Computed values

Calculations on a random solid solution of Zr<sub>x</sub>Sc<sub>1−x</sub>Ge<sub>2</sub> (x = 0.75) (Cmcm) with DFT-r2SCAN yield a mixing energy of -11.9 meV/atom, an interaction parameter of -0.191 eV per shared site, a density of 6.82 g/cm³ and a volume above Vegard's law of -0.3 %.

Calculations on the point defect Cl<sub>O</sub> in Mg<sub>4</sub>Sb<sub>2</sub>O<sub>9</sub> (P-3c1) (Wyckoff position 12g (0.03, 0.35, 0.91)) with r²SCAN with HSE06 band edges (remark: further charges may be stable) yield a unpaired electrons (charge +1) of 0.00 and a unpaired electrons (charge 0) of 1.

With DFT-HSE06, we obtain for the point defect F<sub>S</sub> in ordered Mg<sub>0.75</sub>Hg<sub>0.25</sub>S (P-43m) a transition level above valence band (+1/-1) of 2.39 eV and a transition level below conduction band (+1/-1) of 0.59 eV.

With DFT-r2SCAN, we obtain for the (11-20) surface of ScZrIn (P63/mmc) (ending in ScZrIn over ScZrIn) an outer atoms move out from slab middle (Sc) of 0.10 Å, an outer atoms move out from slab middle (Zr) of -0.23 Å and an outer atoms move out from slab middle (In) of 0.04 Å.

With DFT-HSE06, we obtain for the α-KHoW<sub>2</sub>O<sub>8</sub>(001) surface (terminated by O over O and O, from the bulk band edges) (remark: 4f levels left out) an electron affinity of 3.45 eV.

Calculations on Al7S10 (R32) with DFT-r2SCAN yield an energy of formation of -1.21 eV/atom.

With r²SCAN+rVV10 with HSE06 band edges, we obtain for Dy on Al's site in Al4Sb3As (P-43m) (in the growth that favours it most) a formation energy with Fermi level at valence band top (charge +2) of 3.08 eV, a formation energy with Fermi level at valence band top (charge +1) of 2.44 eV, a formation energy with Fermi level at valence band top (charge 0) of 2.15 eV and a formation energy with Fermi level at valence band top (charge -1) of 4.09 eV.

Calculations on the (010) surface of thortveitite-type Mn2P2O7 (C2/m) (ending in Mn over 2 O) with r²SCAN+U yield an outer atoms move out from slab middle (Mn) of -0.27 Å.

With DFT-r2SCAN, we obtain for the Hg_Tb–Tb_Hg double antisite in TbHg (Pm-3m) (charge: 0) an energy to exchange two nearby atoms of 1.94 eV.

Calculations on a neutral O vacancy in ZnV2O4 (I41/a) (O-rich) with r²SCAN+U yield a defect formation energy of 5.53 eV.

With DFT-r2SCAN, we obtain for the Sc<sub>6</sub>In<sub>2</sub>O(110) surface (Fm-3m) (terminated by 4 Sc over Sc<sub>2</sub>In<sub>2</sub>O and, on the other side, terminated by Sc<sub>2</sub>In<sub>2</sub>O over 4 Sc) a mean surface energy of 1.43 J/m² and a mean tensile surface stress averaged over directions of 1.1 N/m.

With DFT-r2SCAN, we obtain for the In<sub>4</sub>GeS<sub>3</sub>(101) surface (I4/mmm) (terminated by InGe over InS) a work function of 4.18 eV.

Calculations on the point defect Sb<sub>Te</sub> in ordered Ba<sub>0.5</sub>Ca<sub>0.5</sub>Te<sub>2</sub> (P4/nbm) (under the most favorable growth conditions for the defect) with r²SCAN+rVV10 with HSE06 band edges yield a formation energy with Fermi level in mid gap of 1.14 eV.

With DD-RSH-CAM, we obtain for the point defect Li<sub>Mg</sub> in ordered Mg<sub>0.25</sub>Cd<sub>0.75</sub>O (P-43m) a transition level above valence band (+1/0) of 1.46 eV, a transition level below conduction band (+1/0) of 1.31 eV, a transition level above valence band (0/-1) of 1.47 eV and a transition level below conduction band (0/-1) of 1.30 eV.

Calculations on the Ba<sub>Hf</sub>–Sn<sub>Hf</sub> center in monoclinic HfO<sub>2</sub> (P2<sub>1</sub>/c) with PBE0 (remark: some electrons of Ba_Hf–Sn_Hf(-4) may be the host's own; the host may rearrange around Ba_Hf–Sn_Hf(-4)) yield a transition level above valence band (-2/-4) of 5.35 eV.

With r²SCAN with HSE06 band edges, we obtain for N on S's site in Zn2OS (I-42d) (in the growth that favours it most) a formation energy with Fermi level at valence band top (charge +3) of 1.20 eV, a formation energy with Fermi level at valence band top (charge +2) of 1.15 eV, a formation energy with Fermi level at valence band top (charge +1) of 1.70 eV, a formation energy with Fermi level at valence band top (charge 0) of 2.32 eV and a formation energy with Fermi level at valence band top (charge -1) of 3.28 eV.